Simulation summary

[r2SCAN+rVV10] isolated Mo atom adsorbed on Cu(100) covered by two pseudomorphic Pd overlayers (remark: not checked against measurements; the search for paths was incomplete; a lower site may have been missed; it may sink or react before it hops; the adatom is partly embedded, or the surface buckles under it; probably depends on the cell's size; functionals disagree on its spin; the added element's arrangement is assumed): barrier for exchange with a surface atom = 0.205 eV
[r2SCAN + T-matrix and Boltzmann transport] cubic BAs, substitutional Na on the B site, charge -2, Na relaxed off the site, like an interstitial beside a vacancy, no free-carrier scattering, 1e20 defects/cm³ (remark: this method missed its lab check on dopants that give free carriers): mean phonon-defect scattering rate (1.5 THz) = 1.7 ns⁻¹, mean phonon-defect scattering rate (2 THz) = 9.0 ns⁻¹, mean phonon-defect scattering rate (3 THz) = 79 ns⁻¹, mean phonon-defect scattering rate (4 THz) = 140 ns⁻¹, mean phonon-defect scattering rate (6 THz) = 100 ns⁻¹, mean phonon-defect scattering rate (8 THz) = 99 ns⁻¹